r2SCAN predicts that CaCuGe (P63/mmc) has a density of 4.75 g/cm³, an energy above competing phases of 28 meV/atom, a cohesive energy of 3.77 eV/atom and a states at Fermi level of 0.49 per eV per atom.
r²SCAN+rVV10 gives PdPtBi4 (P4/mmm) a density of 12.16 g/cm³, an energy above competing phases of 36 meV/atom, a cohesive energy of 3.67 eV/atom and a states at Fermi level of 0.33 per eV per atom.
r²SCAN+rVV10 gives Cr4Se5Br2 (C2/m) a density of 5.25 g/cm³ and a cohesive energy of 3.71 eV/atom.
PBEsol predicts that PaIr3 (Pm-3m) has a density of 20.38 g/cm³ and a states at Fermi level of 0.44 per eV per atom.